uncovered W(100) substrate, one impact of a neutral 8 eV He atom, incident along the normal, on a line that passes 0.81 Å from W at the top and 1.67 Å from W 1.5 Å below the top, slab at 0 K, at the moment of the greatest force on the projectile by r2SCAN+rVV10 on r2SCAN geometries (remark: not checked against measurements; one trajectory, not a mean) → potential energy (relative to the slab at rest and the projectile far away) 5.73 eV
uncovered Pt(111) substrate, one impact of a neutral 6.8 eV Xe atom, incident axis tilted 30° from the surface normal, two top-layer Pt atoms 2.00 and 1.15 Å off axis, slab T = 0 K, at the time step of largest force on the projectile by RPBE on r2SCAN geometries (remark: not checked against measurements; one trajectory, not a mean) → potential energy (relative to the slab at rest and the projectile far away) 4.59 eV
uncovered Cu(111) substrate, one impact of a neutral 25 eV F atom, θi = 0° from the normal, aim point 0.1 Å off the topmost Cu, impact parameter b = 0.10 Å (top Cu) and 1.36 Å (Cu, 2.1 Å deep), T_slab = 0 K, at peak projectile force F_max by PBEsol on r2SCAN geometries (remark: not checked against measurements; the pseudopotentials make the closest collision's repulsion too low; one trajectory, not a mean) → potential energy (relative to the slab at rest and the projectile far away) 17.82 eV
Si(100)-(2×1):Br with one Br per dimer Si atom, one impact of a neutral 25 eV Ar atom, incident along the normal, on a line that passes 0.93 Å from Br 2.1 Å above the top and 0.70 Å from Si at the top, slab at 0 K, at the moment of the greatest force on the projectile by r²SCAN (remark: not checked against measurements; one trajectory, not a mean) → potential energy (relative to the slab at rest and the projectile far away) 13.16 eV
clean Si0.5Ge0.5(100) p(2x2) slab with tilted dimers, one impact of a neutral 25 eV Ar atom, incident along the normal, aimed at a point 0.1 Å from the middle of the widest gap between the top atoms, on a line that passes 0.51 Å from Ge 2.9 Å below the top and 1.52 Å from Ge 4.3 Å below the top, slab at 0 K, at the moment of the greatest force on the projectile by r²SCAN (remark: not checked against measurements; one trajectory, not a mean) → potential energy (relative to the slab at rest and the projectile far away) 15.56 eV
chlorinated monoclinic HfO2(-111), with 2.3 terminal Cl and 6.9 bridging Cl per nm², one impact of a neutral 25 eV Ar atom, incident along the normal, on a line that passes 0.48 Å from Cl 1.1 Å above the top and 1.72 Å from Hf 0.6 Å below the top, slab at 0 K, at the moment of the greatest force on the projectile by r²SCAN (remark: not checked against measurements; one trajectory, not a mean) → potential energy (relative to the slab at rest and the projectile far away) 11.61 eV
rearranged form of amorphous SiO2 with F, one impact of a neutral 25 eV H atom, incident along the normal, aimed at a point 0.1 Å from the highest Si atom, on a line that passes 0.89 Å from F 0.8 Å above the top and 0.10 Å from Si 0.4 Å below the top, slab at 0 K, at the moment of the greatest force on the projectile by PBEsol on r2SCAN geometries (remark: not checked against measurements; one trajectory, not a mean; a learned potential made the glass) → potential energy (relative to the slab at rest and the projectile far away) 18.47 eV
(0001) facet of a graphite crystal, one impact of a neutral 5 eV Ar atom, incident axis tilted 45° from the surface normal, two top-layer C atoms 1.26 and 0.43 Å off axis, slab T = 0 K, at the time step of largest force on the projectile by r²SCAN (remark: not checked against measurements; one trajectory, not a mean) → potential energy (relative to the slab at rest and the projectile far away) 1.71 eV
monolayer MoS2, one impact of a neutral 5 eV Cl atom, incident along the normal, aimed at a point 0.1 Å from the highest Mo atom, on a line that passes 1.77 Å from S at the top and 1.80 Å from S at the top, slab at 0 K, at the moment of the greatest force on the projectile by r²SCAN (remark: not checked against measurements; one trajectory, not a mean) → potential energy (relative to the slab at rest and the projectile far away) 3.64 eV
rearranged NH2/NH-functionalized a-Si3N4 surface, one impact of a neutral 5 eV H atom, incident along the normal, on a line that passes 1.12 Å from N 4.2 Å below the top and 0.41 Å from Si 5.2 Å below the top, slab at 0 K, at the moment of the greatest force on the projectile by r²SCAN (remark: not checked against measurements; one trajectory, not a mean; a learned potential made the glass) → potential energy (relative to the slab at rest and the projectile far away) 3.72 eV
uncovered Ru(0001) substrate, one impact of a neutral 25 eV H atom, θi = 0° from the normal, aim point 0.1 Å off the topmost Ru, impact parameter b = 0.10 Å (top Ru) and 1.48 Å (Ru, 2.0 Å deep), T_slab = 0 K, at peak projectile force F_max by r²SCAN (remark: not checked against measurements; the pseudopotentials make the closest collision's repulsion too high; one trajectory, not a mean; leaves out the loss to the electrons, which may be larger) → potential energy (relative to the slab at rest and the projectile far away) 24.67 eV
Mo(110), with half a layer of O in threefold hollows (2×1), one impact of a neutral 25 eV Ar atom, incident along the normal, aimed at a point 0.1 Å from the highest Mo atom, on a line that passes 1.77 Å from O 1.1 Å above the top and 1.78 Å from O 1.1 Å above the top, slab at 0 K, at the moment of the greatest force on the projectile by r2SCAN+rVV10 on r2SCAN geometries (remark: not checked against measurements; one trajectory, not a mean) → potential energy (relative to the slab at rest and the projectile far away) 17.15 eV